Computed values

## K3Sr2PaS6 (space group C2/m)
r²SCAN+rVV10 results
splitting of the top two valence bands: 0.14 eV

## BaIn4Se7 (space group Pmn21)
r²SCAN+rVV10 results
splitting of the top two valence bands: 0.00 eV